DFT results

Compound  Symmetry  System  Method  Remark  Result
RbScGeCl₆  P312  -  HSE06  -  calculated largest spacing between adjacent energy levels near the Fermi level 4.402 eV; calculated energy gap between occupied and unoccupied states 4.402 eV
Ti₆CoS₂  P-62m  -  MACE-MPA-0 (machine-learned potential)  -  Hill-averaged shear modulus GH 57.06 GPa; E_VRH 150.8 GPa; elastic stiffness coefficient c11 207.7 GPa; elastic stiffness coefficient c12 112.5 GPa; elastic stiffness coefficient c13 106.3 GPa; elastic stiffness coefficient c33 203.8 GPa
Tl2HgBr4  C2/m  (001) surface, 7.4 Å film  LDA  -  VBM depth below vacuum 5.9 eV
MoNi₂Si₃  Pmc2₁  Fe atom occupying a Mo lattice site (Fe_Mo), 1 out of 4  PBEsol  -  ΔE_sub 0.6 eV
Mg2Zn4SSe5  P3m1  Al substituting for Zn (site 4 of 4), 6.25% Al  r2SCAN  -  lattice parameter along the a axis 4.045 Å; unit cell dimension c 19.88 Å; mean dopant–neighbour distance over the 4 closest atoms 2.429 Å; volume change per atom 0.622 %
ZrNb₂MoN₄  P3m1  neutral Zr monovacancy (V_Zr), 32 atoms/cell  AM05  -  electronic density of states near the Fermi level (within about 0.4 eV) 0.260 states/eV per atom
BaAg₂AlSe₄  I222  -  r2SCAN  -  volume 26 Å3/atom
Cs₃RbBr₄  I4/mmm  neutral interstitial O atom (Oᵢ), 32-atom host supercell, chemical potentials taken from the elemental phases  LDA  doubtful: it includes the strain energy of another functional's geometry  E_f 0.6 eV